Computed values

Compound; Space group; System; observed; Theory; Remark; Result
cobalt metal; P6₃/mmc, hexagonal; (40-43)-oriented surface, unreconstructed stepped surface, (10-11) terraces with closely spaced top two planes, edge termination second lowest in PBEsol energy, with 6-fold coordinated Co as its least coordinated atom; Co (phase not stated): work function = 5 eV (clean surface in vacuum); r2SCAN+rVV10 on rescaled PBEsol geometries; not checked against measurements; work function Φ 4.7 eV
titanium(III) nitride; Fm-3m, cubic; (375)-oriented surface, unreconstructed vicinal of Ti-terminated (111), edge termination lowest in energy in PBEsol at midpoint chemical potentials, minimum coordination 3 (on Ti), Δn_N = +1 per period relative to crystal and terraces; TiN (Fm-3m): work function = 4.7 eV; r2SCAN+rVV10 on rescaled PBEsol geometries; "not checked against measurements; run without spin, though a magnetic state lies lower"; work function Φ 4.0 eV
Pt; Fm-3m; (311) surface, 15.4 Å slab, with a stepped cut in a cell of 2.79 × 9.24 Å; Pt (fcc (A1), Fm-3m): work function = 5.3 eV (thermionic); r2SCAN meta-GGA; a lower, probably false magnetic state was set aside; work function Φ 5.6 eV
zirconium trialuminide; I4/mmm, tetragonal; (110)-oriented surface, D023 structure, 17.0 Å slab, relaxed in the 1×1 cell, a cut that shares one atomic plane's atoms between the two sides, with Al outermost on both sides; ZrAl3 (phase not stated): work function = 3.31 eV (1400 K, approximate); r2SCAN meta-GGA; r2SCAN probably overstates the clean faces' magnetism; work function Φ 4.0 eV
wolfram; Im-3m, cubic; (523)-oriented surface, miscut from (211), without reconstruction; W (Im-3m): work function = 4.6 eV (polycrystal, approximate value); LDA on rescaled PBEsol geometries; not checked against measurements; work function Φ 4.7 eV
Cu₃Pt intermetallic; Pm-3m, cubic; (100)-oriented surface, L12 structure, relaxed 1×1 slab of 18.4 Å, fractured between planes 1.84 Å apart, mixed Cu-Pt top layer on one side, Cu-only top layer opposite; -; r2SCAN meta-GGA; -; "work function Φ (on the side cut with Cu and Pt outermost) 5.2 eV; work function Φ (on the side cut with Cu outermost) 4.6 eV"